DFT results

Compound; System; Theory; Remark; A_iso(¹¹⁵In) [MHz]; Principal hyperfine parameter Aii of ¹¹⁵In (smallest in magnitude) [MHz]; ¹¹⁵In HFCC (intermediate-magnitude principal component) [MHz]; Principal ¹¹⁵In hyperfine coupling constant of greatest magnitude [MHz]
amorphous InGaZnO4 quenched at 3 K/ps; "In atom (neighbours O at 2.17, 2.17, 2.20, 2.20 and 2.20 Å; H at 1.94 Å; nearest metal Zn at 2.99 Å; 1.94 Å from the defect) at an O vacancy holding one H (charge 0; as H on metal; the missing O was bonded to 2 In and 1 Ga; nearest metals Ga at 1.7 Å, In at 2.0 Å, In at 2.4 Å, Ga at 3.3 Å and Zn at 3.4 Å)"; HSE06 on r2SCAN geometries; "not checked against measurements; a learned potential made the glass; it may ionize in a larger cell; this method's Ga and In couplings were 30 to 70% too small in two measured radicals; the isotropic part lacks core polarization; this form is never the stable one in HSE06"; 495; 475; 476; 534
In-Ga-Zn oxide (amorphous, 5:1:6 metal atomic ratio); "In atom (neighbours O at 2.09, 2.18, 2.19 and 2.27 Å; nearest metal Zn at 3.03 Å; 1.96 Å from the defect) with the most spin in its sphere at an O vacancy with one H 3.5 Å away (charge 0; as H on metal; the missing O was bonded to 3 In; the metals nearest to the vacant site are In at 2.0 Å, In at 2.3 Å, In at 2.5 Å, In at 2.8 Å and Zn at 3.4 Å)"; HSE06 on r2SCAN geometries; "not checked against measurements; a learned potential made the glass; it may ionize in a larger cell; this method's Ga and In couplings were 30 to 70% too small in two measured radicals; the isotropic part lacks core polarization; this form is never the stable one in HSE06"; 3025; 2944; 2950; 3182
In-Ga-Zn oxide (amorphous, 2:3:1 metal atomic ratio); "In atom (neighbours O at 2.12, 2.13 and 2.20 Å; H at 1.93 Å; nearest metal Ga at 2.85 Å; 1.93 Å from the defect) at an O vacancy holding one H (charge 0; as H on metal; the missing O was bonded to 2 In, 1 Ga and 1 Zn; nearest metals In at 2.0 Å, Zn at 2.2 Å, Ga at 2.4 Å, In at 2.9 Å and Ga at 3.5 Å)"; LAK on r2SCAN geometries; "not checked against measurements; a learned potential made the glass; it may ionize in a larger cell; the isotropic part lacks core polarization; this form is never the stable one in HSE06"; 669; 599; 605; 802
amorphous In-Ga mixed oxide with a molar In-to-Ga ratio of 1:2; "In atom (neighbours O at 2.06, 2.10, 2.14, 2.18 and 2.28 Å; nearest metal Ga at 3.06 Å; 3.8 Å from the defect) at an O vacancy holding one H (charge 0; as H on metal; the missing O was bonded to 4 In; nearest metals In at 2.0 Å, In at 2.3 Å, In at 2.4 Å, Ga at 3.4 Å and Ga at 3.6 Å)"; HSE06 on r2SCAN geometries; "not checked against measurements; a learned potential made the glass; it may ionize in a larger cell; this method's Ga and In couplings were 30 to 70% too small in two measured radicals; the isotropic part lacks core polarization; this form is never the stable one in HSE06"; 372; 371; 371; 374
In-Ga-Zn oxide (amorphous, 4:2:3 metal atomic ratio); "In atom (neighbours O at 2.07, 2.16, 2.19, 2.25 and 2.32 Å; nearest metal Ga at 2.97 Å; 2.25 Å from the defect) at an O vacancy holding one H (charge 0; as H on metal; the missing O was bonded to 2 In and 2 Zn; nearest metals In at 1.9 Å, Zn at 2.2 Å, In at 2.3 Å, Zn at 2.3 Å and In at 3.3 Å)"; LAK on r2SCAN geometries; "not checked against measurements; a learned potential made the glass; the isotropic part lacks core polarization; this form is never the stable one in HSE06"; 936; 894; 896; 1018
In-Ga-Zn oxide (amorphous, 1:1:2 metal atomic ratio); "In atom (neighbours O at 2.07, 2.12, 2.17, 2.20, 2.45 and 2.48 Å; nearest metal Ga at 3.09 Å; 4.79 Å from the defect) at an O vacancy holding one H (charge 0; as H on metal; the missing O was bonded to 2 In and 2 Zn; nearest metals In at 2.0 Å, Zn at 2.1 Å, In at 2.2 Å, Zn at 2.2 Å and Zn at 3.5 Å)"; HSE06 on r2SCAN geometries; "not checked against measurements; a learned potential made the glass; this method's Ga and In couplings were 30 to 70% too small in two measured radicals; the isotropic part lacks core polarization; this form is never the stable one in HSE06"; 53.5; 52.4; 52.5; 55.7
In-Ga-Zn oxide (amorphous, 3:2:1 metal atomic ratio); "In atom (neighbours O at 2.08, 2.10, 2.15, 2.15 and 2.18 Å; nearest metal Ga at 3.05 Å; 4.96 Å from the defect) at an O vacancy holding one H (charge 0; as H on metal; the missing O was bonded to 1 In, 1 Ga and 2 Zn; nearest metals Zn at 1.9 Å, Ga at 1.9 Å, Zn at 2.4 Å, In at 2.4 Å and Ga at 2.6 Å)"; LAK on r2SCAN geometries; "not checked against measurements; a learned potential made the glass; the isotropic part lacks core polarization; this form is never the stable one in HSE06"; 23.5; 21.5; 22.0; 27.1